wurtzite GaN in P63mc, Al on Ga's site next to Cd on Ga's site, charge 0, spin 1/2, about Cs symmetry, nucleus: N with 3 Ga at 1.90 to 1.92 Å and 1 Cd at 2.14 Å, 3.55 Å from the atom with the most spin, mean of 2 alike by r2SCAN on HSE06 geometries -> ¹⁴N nuclear quadrupole coupling constant -0.84 MHz, Voronoi spin population of the atom 0.056 electrons
hexagonal boron nitride, N-H pair (N<sub>B</sub>–H<sub>i</sub>), at the measured lattice, charge -2, spin 1/2, about C1 symmetry, nucleus: N with 3 B at 1.43 to 1.47 Å, 3.06 Å from the atom with the most spin by DD-PBE0 on HSE06 geometries (remark: the sign means little, as η is near 1) -> ¹⁴N nuclear quadrupole coupling constant 0.26 MHz
wurtzite aluminum nitride in #186, S-Zr pair (S<sub>N</sub>–Zr<sub>Al</sub>), charge 0, spin 1, about C3v symmetry, nucleus: N with 3 Al at 1.83 to 1.87 Å and 1 Zr at 2.12 Å, 2.12 Å from the atom with the most spin, mean of 3 alike by r2SCAN on HSE06 geometries -> ¹⁴N nuclear quadrupole coupling constant -0.94 MHz, Voronoi spin population of the atom 0.067 electrons
β-silicon nitride, Ag-for-Si substitution, charge -2, spin 1/2, about Cs symmetry, nucleus: N with 2 Si at 1.65 Å and 1 Ag at 2.05 Å, 2.05 Å from the atom with the most spin by r2SCAN on HSE06 geometries -> ¹⁴N nuclear quadrupole coupling constant -1.86 MHz, Voronoi spin population of the atom 0.100 electrons